crystal, space group, system, theory, remark, compression modulus [GPa]
PdCa8, "Fm-3m, #225", -, DFT-r2SCAN, -, 20
AlCdSbTe, "R3m, #160", -, DFT-PBEsol, -, 47
Sc2AsTe, P63/mmc, -, DFT-PBEsol, -, 82
CaTlSn4, Immm, -, PET-OMat-S (machine-learned potential), doubtful: it relaxed to a cell whose proportions differ from the given one's by over 8%, 38
Sn2CuAg2, "I4/mmm, #139", -, DFT-PBEsol, -, 74
Ni5Pd4PtFe2, "Pm, #6", -, MACE-MPA-0 (machine-learned potential), -, 187
W3Se4, P63/m, on the lattice of Nb3Se4, DFT-PBEsol, -, 53
GaCoInF6, "C2, #5", -, DFT-r2SCAN, -, 41
CuPd2Hf, "P4/mmm, #123", -, PET-MAD-S 1.6 (machine-learned potential), -, 137
Cd6BeTe7, "R3, #146", -, DFT-r2SCAN, -, 43
ZrSi3, "Pm-3m, #221", -, DFT (LDA), -, 126
Ni3Sr4Sb, "Pmm2, #25", -, MACE-MPA-0 (machine-learned potential), -, 31
Rh3CaSi2, "P6/mmm, #191", -, DFT-HSE06, -, 167
Ba4AsO6, "R-3c, #167", -, DFT-HSE06, -, 62
CoMn2Cr, "Fm-3m, #225", -, PET-OMat-S (machine-learned potential), -, 166
AlGa3In4P8, "P-4m2, #115", -, PET-OMat-S (machine-learned potential), -, 68
Pb4Sn3Si3, "Imm2, #44", -, PET-OMAD-S (machine-learned potential), -, 42
Zn4SeSTe2, Aem2, -, Stillinger-Weber (force field), -, 82
PdAu4FeSb, "P4/mmm, #123", -, MACE-MPA-0 (machine-learned potential), not the ground state, 97
PtZr2S6, "P-3m1, #164", -, r²SCAN+D3(BJ), -, 43
Sn8Ni2Co, "P-1, #2", -, MACE-MPA-0 (machine-learned potential), -, 72
Ge4SeTe3, "Cm, #8", -, PET-MAD-S 1.6 (machine-learned potential), -, 31
PbGa2, I4/mmm, -, PET-OMat-S (machine-learned potential), -, 35
Pb2CaS3, "P-3m1, #164", -, HISS, -, 61